According to PBE0-D3(BJ), the gas-phase reaction [La(SMe)3]2 → 2 La(SMe)3 (remark: not checked against measurements) has an enthalpy change of dissociation at 298 K of 276.4 kJ/mol and a ΔS of reaction at T = 298 K and p = 1 bar of 192 J/(mol K).
At the PBE0-D3(BJ) level, the gas-phase reaction [Zn(vinyl)2]2 → 2 Zn(vinyl)2 (remark: not checked against measurements; the dimer is a loose pair) shows an enthalpy change of dissociation at 298 K of 45.2 kJ/mol and a ΔS of reaction at T = 298 K and p = 1 bar of 182 J/(mol K).